Computed values

Task: estimate the ωB97X-D3(BJ) result for gaseous ScI2 (name: scandium diiodide).
Answer: centre-to-ligand Sc–I distance 2.688 Å and I–Sc–I angle 178 deg